Calculations on an N atom (in C8H25N4Ti; bonded to H, 2 C and Ti; donating an H bond to O) of reacted Ti(NMe2)4 (turned into C8H25N4Ti (with H from the slab, on O)) on β-Si3N4(0001) with 6.0 OH and 6.0 NH per nm² (coverage 0.67 per nm²) with r2SCAN ΔSCF on r2SCAN+rVV10 geometries (remark: its lab check passed, but had no case like this; the surface is metastable, as it has a lower form; other products may be lower) yield a N 1s BE (vs. E<sub>vac</sub> of the adsorbate-free surface, one-point calibration to experiment) of 405.62 eV, a ΔE<sub>B</sub>(N 1s) relative to the substrate line of 2.79 eV, a N 1s initial-state shift vs. the substrate line of 1.97 eV and a final-state component of the N 1s CLS (referenced to the substrate line) of 0.82 eV.